First-principles data

With r2SCAN, we obtain for Ca substituting for Mg (site 2 of 3) in SrMg9Y2 in C2/m (1 in 27) a density of states within about 0.4 eV of the Fermi energy of 0.760 states/eV per atom.
With vdW-DF-cx, we obtain for the (11-20) surface of BaIrSbO6 in P312 (10.6 Å film) (remark: doubtful: it includes the strain energy of another functional's geometry) a surface energy σ of 1.01 J m⁻².
Calculations on Co3Pt2Cu7 in P2/m with HSE06 yield a theoretical band-gap energy of 0.00 eV.
With PBEsol, we obtain for neutral antisite Pt on the Hf sublattice (Pt_Hf) in tetragonal Hf2Pt9Ti in No. 123 (periodic cell with 48 atoms) a density of states within about 0.4 eV of the Fermi energy of 0.424 states/eV per atom.